DFT results

When TlIn5S8 (C2/m) is calculated with HSE06 hybrid DFT, the computed lowest direct bandgap is 2.72 eV and the computed Eg^SOC is 2.58 eV.
When Ca2ThSiN4 (I-42d) is calculated with r2SCAN meta-GGA, the computed lowest direct bandgap is 2.15 eV.